Calculated properties

GaRu<sub>3</sub>As<sub>2</sub> (space group No. 62), (101) slab by r²SCAN (remark: on (101), C next to Ga and Ru, H to Ru) => CH<sub>4</sub> dissociated-state energy with the fragments next to each other (r2SCAN meta-GGA) -0.37 eV
SnNiLu (space group No. 62), (101) slab by r²SCAN (remark: on (101), nearest to Ni) => CH<sub>4</sub> dissociated-state energy with the fragments next to each other (r2SCAN meta-GGA) -1.09 eV
Ga<sub>2</sub>RhNiLa (space group No. 129), (112) slab by r²SCAN (remark: on (112), next to La and Rh) => CH<sub>4</sub> dissociated-state energy with the fragments next to each other (r2SCAN meta-GGA) 0.07 eV
Ni<sub>3</sub>Pr<sub>3</sub>Sb<sub>4</sub> (space group No. 220), (110) slab by r²SCAN (remark: on (110), next to Ni and Pr) => CH<sub>4</sub> dissociated-state energy with the fragments next to each other (r2SCAN meta-GGA) 0.31 eV
NiLaGe<sub>2</sub> (space group No. 63), (131) slab by r²SCAN (remark: on (131), next to La and Ni) => CH<sub>4</sub> dissociated-state energy with the fragments next to each other (r2SCAN meta-GGA) 0.44 eV
Al<sub>12</sub>Ir<sub>2</sub>Ni<sub>9</sub>CoLa<sub>12</sub> (space group No. 6), (10-1) slab by r²SCAN (remark: on the La3CoNi2 side of (10−1), next to Co and La) => CH<sub>4</sub> dissociated-state energy with the fragments next to each other (r2SCAN meta-GGA) -0.91 eV
Hf<sub>6</sub>C<sub>5</sub>O (space group No. 12), (131) slab by r²SCAN (remark: on (131), nearest to C and Hf) => CH<sub>4</sub> dissociated-state energy with the fragments next to each other (r2SCAN meta-GGA) 0.45 eV
La<sub>8</sub>C<sub>3</sub>N<sub>12</sub> (space group No. 162), (2-1-12) slab by r²SCAN (remark: on (2−1−12), C next to La, H to N) => CH<sub>4</sub> dissociated-state energy with the fragments next to each other (r2SCAN meta-GGA) 0.01 eV
VAl<sub>2</sub>O<sub>4</sub> (space group No. 91), (110) slab by r²SCAN (remark: on (110), C next to V, H to Al) => CH<sub>4</sub> dissociated-state energy with the fragments next to each other (r2SCAN meta-GGA) -1.23 eV
Ra<sub>5</sub>N<sub>3</sub> (space group No. 12), (100) slab by r²SCAN (remark: on (100), C next to Ra, H to N) => CH<sub>4</sub> dissociated-state energy with the fragments next to each other (r2SCAN meta-GGA) -0.67 eV
Ga<sub>4</sub>In<sub>2</sub>Ni<sub>6</sub>Zr (space group No. 191), (0001) slab by r²SCAN (remark: on (0001), C next to In, H to Ni) => CH<sub>4</sub> dissociated-state energy with the fragments next to each other (r2SCAN meta-GGA) -0.15 eV
CaThB4C4 (space group P4/mnc), (001) surface by r²SCAN (remark: on (001), next to Ca and Th) => CH<sub>4</sub> dissociated-state energy with the fragments next to each other (r2SCAN meta-GGA) -2.07 eV
Cu<sub>2</sub>Y (space group No. 191), (10-11) slab by r²SCAN (remark: on (10−11), next to Cu and Y) => CH<sub>4</sub> dissociated-state energy with the fragments next to each other (r2SCAN meta-GGA) -0.53 eV
Ba2ZnN2 (space group I4/mmm), (110) surface by r²SCAN (remark: on (110), C next to Ba, H to N) => CH<sub>4</sub> dissociated-state energy with the fragments next to each other (r2SCAN meta-GGA) 0.28 eV
ZnBe<sub>2</sub>Ir<sub>2</sub> (space group No. 139), (110) slab by r²SCAN (remark: on (110), C next to Be and Ir, H to Ir) => CH<sub>4</sub> dissociated-state energy with the fragments next to each other (r2SCAN meta-GGA) 0.00 eV
Cu<sub>11</sub>NiCa<sub>12</sub>As<sub>12</sub> (space group No. 189), (11-24) slab by r²SCAN (remark: on the NiCu5As6 side of (11−24), next to Ca and Ni) => CH<sub>4</sub> dissociated-state energy with the fragments next to each other (r2SCAN meta-GGA) -0.41 eV
Rh<sub>3</sub>S<sub>8</sub> (space group No. 148), (10-11) slab by r²SCAN (remark: on the first side of (10−11), C next to Rh, H to S) => CH<sub>4</sub> dissociated-state energy with the fragments next to each other (r2SCAN meta-GGA) 0.20 eV
Al<sub>2</sub>MgSiN<sub>4</sub> (space group No. 4), (101) slab by r²SCAN (remark: on (101), C next to Al, H to N) => CH<sub>4</sub> dissociated-state energy with the fragments next to each other (r2SCAN meta-GGA) -1.58 eV
Ga<sub>10</sub>Pt<sub>2</sub>Ni<sub>3</sub> (space group No. 166), (0001) slab by r²SCAN (remark: on (0001), nearest to Ga and Pt) => CH<sub>4</sub> dissociated-state energy with the fragments next to each other (r2SCAN meta-GGA) 0.42 eV
La5Sc (space group Cmcm), (031) surface by r²SCAN (remark: on (031), next to La and Sc) => CH<sub>4</sub> dissociated-state energy with the fragments next to each other (r2SCAN meta-GGA) -1.23 eV